First-principles data

Formula & System & Functional & Remark & Result \\
\hline
bare (100)-oriented TiN surface & ordered monolayer of the thiol C18H38S (R-SH → RS* + ½ H2, R = octadecyl), molecules packed at 4.48 per nm², 2 to a cell & r²SCAN+rVV10 on rev-vdW-DF2 geometries & not checked against measurements & energy of reaction per attached molecule starting from the unfunctionalised substrate and the gas (negative if downhill) -2.86 eV; substrate workfunction (WF) before SAM deposition 2.78 eV \\
bare (111)-oriented copper surface & ordered monolayer of the carboxylic acid C9H18O2 (R-COOH → RCOO* + ½ H2, R = octyl), molecules packed at 3.64 per nm², 1 to a cell & BEEF-vdW on rev-vdW-DF2 geometries & not checked against measurements & energy of reaction per attached molecule starting from the unfunctionalised substrate and the gas (negative if downhill) -0.93 eV; substrate workfunction (WF) before SAM deposition 4.99 eV \\
bare monoclinic WO3(001) & ordered monolayer of the thiol C6H5F9S (R-SH → RS* + H*, R = 1H,1H,2H,2H-perfluorohexyl, H* on a surface anion), 3.69 molecules per nm², 2 per cell & BEEF-vdW on rev-vdW-DF2 geometries & not checked against measurements; protons moved, so the layer isn't quite the equation's product & energy of reaction per attached molecule starting from the unfunctionalised substrate and the gas (negative if downhill) -1.09 eV \\
pristine (101) face of TiO$_{2}$ in the anatase structure & ordered monolayer of the thiol C11H22S (R-SH → RS* + H*, R = undec-10-enyl, H* on a surface anion), molecules packed at 3.45 per nm², 2 to a cell & optB88-vdW on rev-vdW-DF2 geometries & not checked against measurements; protons moved, so the layer isn't quite the equation's product & energy of reaction per attached molecule starting from the unfunctionalised substrate and the gas (negative if downhill) -1.99 eV \\
pristine m-ZrO$_{2}$(-111) & ordered monolayer of the phosphonic acid C18H39O3P (R-PO(OH)2 → RPO3H* + H*, R = octadecyl, H* on a surface anion), molecules packed at 4.51 per nm², 2 to a cell & optB88-vdW on rev-vdW-DF2 geometries & not checked against measurements; a proton has passed between the heads, so the equation gives their average form & energy of reaction per attached molecule starting from the unfunctionalised substrate and the gas (negative if downhill) -4.68 eV \\
bare (0001)-oriented cobalt surface & ordered monolayer of the phosphonic acid C11H23O3P (R-PO(OH)2 → RPO3H* + ½ H2, R = undec-10-enyl), molecules packed at 3.17 per nm², 1 to a cell & r²SCAN+rVV10 on rev-vdW-DF2 geometries & not checked against measurements & energy of reaction per attached molecule starting from the unfunctionalised substrate and the gas (negative if downhill) -2.61 eV; substrate workfunction (WF) before SAM deposition 5.11 eV \\
bare (111)-oriented silver surface & ordered monolayer of the carboxylic acid C19H38O2 (R-COOH → RCOO* + ½ H2, R = octadecyl), molecules packed at 4.63 per nm², 1 to a cell & r²SCAN+rVV10 on rev-vdW-DF2 geometries & not checked against measurements & energy of reaction per attached molecule starting from the unfunctionalised substrate and the gas (negative if downhill) -1.91 eV; substrate workfunction (WF) before SAM deposition 4.53 eV \\
pristine α-Al$_{2}$O$_{3}$(0001) & ordered monolayer of the amine C12H27N (R-NH2 → RNH2*, R = dodecyl), molecules packed at 3.41 per nm², 2 to a cell & rev-vdW-DF2 & not checked against measurements & energy of reaction per attached molecule starting from the unfunctionalised substrate and the gas (negative if downhill) -2.64 eV; monolayer formation energy per unit area from the uncoated surface and the gas (negative if favourable) -9.0 eV/nm² \\
bare W(110) & ordered monolayer of the alkyne C12H5F17 (R-C≡CH → RCC* + ½ H2, R = 1H,1H,2H,2H-perfluorodecyl), 3.54 molecules per nm², 1 per cell & rev-vdW-DF2 & not checked against measurements & energy of reaction per attached molecule starting from the unfunctionalised substrate and the gas (negative if downhill) -4.58 eV; monolayer formation energy per unit area from the uncoated surface and the gas (negative if favourable) -16.2 eV/nm²; substrate workfunction (WF) before SAM deposition 5.07 eV \\
bare (110)-oriented molybdenum surface & ordered monolayer of the carboxylic acid C7H6O2 (R-COOH → RCOO* + ½ H2, R = phenyl), molecules packed at 3.58 per nm², 1 to a cell & optB88-vdW on rev-vdW-DF2 geometries & not checked against measurements; a carboxylate has bent over, and binds through its carbon too & energy of reaction per attached molecule starting from the unfunctionalised substrate and the gas (negative if downhill) -2.76 eV \\
bare (0001)-oriented ruthenium surface & ordered monolayer of the thiol C12H10S (R-SH → RS* + ½ H2, R = biphenyl-4-yl), molecules packed at 3.17 per nm², 1 to a cell & rev-vdW-DF2 & not checked against measurements & energy of reaction per attached molecule starting from the unfunctionalised substrate and the gas (negative if downhill) -2.81 eV; monolayer formation energy per unit area from the uncoated surface and the gas (negative if favourable) -8.9 eV/nm²; substrate workfunction (WF) before SAM deposition 5.38 eV \\
(101) face of α-cristobalite (SiO$_{2}$) bearing 4.9 single silanol groups per square nanometre & ordered monolayer of the silanetriol C11H24O3Si (O-H* + R-Si(OH)3 → O-Si(OH)2R* + H2O, R = undec-10-enyl), molecules packed at 2.45 per nm², 1 to a cell & r²SCAN+rVV10 on rev-vdW-DF2 geometries & not checked against measurements; the silanes aren't cross-linked & energy of reaction per attached molecule starting from the unfunctionalised substrate and the gas (negative if downhill) -1.55 eV \\
bare (111)-oriented gold surface & ordered monolayer of the thiol C7H8S (R-SH → RS* + ½ H2, R = benzyl), molecules packed at 3.43 per nm², 1 to a cell & r²SCAN+rVV10 on rev-vdW-DF2 geometries & not checked against measurements; without the metal adatoms that real thiolates bind; without the herringbone reconstruction & energy of reaction per attached molecule starting from the unfunctionalised substrate and the gas (negative if downhill) -1.06 eV \\
pristine m-HfO$_{2}$(001) & ordered monolayer of the thiol C11H24S (R-SH → RS* + H*, R = undecyl, H* on a surface anion), molecules packed at 3.79 per nm², 1 to a cell & r²SCAN+rVV10 on rev-vdW-DF2 geometries & not checked against measurements & energy of reaction per attached molecule starting from the unfunctionalised substrate and the gas (negative if downhill) -2.68 eV \\
bare (111)-oriented Cu$_{2}$O surface & ordered monolayer of the thiol C6H5F9S (R-SH → RS* + H*, R = 1H,1H,2H,2H-perfluorohexyl, H* on a surface anion), molecules packed at 3.23 per nm², 1 to a cell & BEEF-vdW on rev-vdW-DF2 geometries & not checked against measurements; a non-stoichiometric surface may be more stable; includes a rearrangement of the surface & energy of reaction per attached molecule starting from the unfunctionalised substrate and the gas (negative if downhill) -1.99 eV \\